Computed values

Task: estimate the LAK on r2SCAN geometries result for a Ga atom (bonded to 4 O; 3.18 Å from the defect) at an O vacancy holding one H (charge +1; as H on metal; the missing O was bonded to 1 Ga and 2 Zn; nearest metals Ga at 1.9 Å, Zn at 2.0 Å, Zn at 2.3 Å, In at 3.0 Å and Ga at 3.4 Å) in In-Ga-Zn oxide (amorphous, 5:1:3 metal atomic ratio) (remark: such values missed their lab check; a learned potential made the glass).
Answer: C_Q(⁷¹Ga) -12.4 MHz

Q: What does ωB97X-D3(BJ) give for gaseous Ir(PH3) (name: (phosphine)iridium)?
A: The iridium–phosphorus distance is 2.101 Å.

Q: What does optB86b-vdW give for a bilayer of α-In2Se3-type Ga2Se3 (fourfold side down) sliding from AbBcA BcCaB to AbBcA CaAbC stacking (sites lettered from the bottom, anions in capitals) (remark: not checked against measurements; rough, as the gap is nearly or fully closed; sensitive to the choice of valence shells)?
A: The interlayer binding energy (in AbBcA BcCaB stacking) is 20.18 meV/Å² and the peak interlayer shear stress (out of AbBcA BcCaB stacking) is 369 MPa.

Task: estimate the r2SCAN+rVV10 result for Mg-Ta co-doped m-HfO$_2$ (P21/c), 6.25 cat% Mg and 12.5 cat% Ta (stress-free, one quasi-random Hf26Ta4Mg2O64 cell) (remark: not checked against measurements).
Answer: calculated electronic band gap (counting any defect levels) 4.07 eV